Computed values

a-InGaZnO<sub>4</sub> obtained at a quenching rate of 3 K ps⁻¹, Zn atom (neighbours O at 1.98, 2.00, 2.01 and 2.09 Å; H at 1.81 Å; nearest metal Zn at 2.78 Å; 1.81 Å from the defect) at interstitial H (charge 0; as H on metal; nearest metals Zn at 1.8 Å, Zn at 1.9 Å, In at 2.5 Å, Ga at 2.8 Å and Zn at 3.4 Å) | r2SCAN meta-GGA (remark: a learned potential made the glass; the structure isn't a minimum in HSE06; the isotropic part lacks core polarization; this form is never the stable one in HSE06) | ⁶⁷Zn isotropic hyperfine parameter A<sub>iso</sub> -38.6 MHz | principal ⁶⁷Zn hyperfine coupling constant of smallest magnitude -23.5 MHz | intermediate-magnitude ⁶⁷Zn A-tensor principal component -37.8 MHz | largest-magnitude ⁶⁷Zn A-tensor principal component -54.5 MHz
dehydrated surface of amorphous SiO<sub>2</sub> bearing strained, exposed Si centers and 1.4 free OH groups per square nanometer, reaction GeCl4 → GeCl3* + Cl* (opening one of the surface's Si-O bonds), simulation cell cross-section 1.45 nm² | r²SCAN+rVV10 (remark: not checked against measurements; one patch of a glass that a learned potential made; the slab has a lower form) | ΔE, separated reactants → adsorbed products -1.02 eV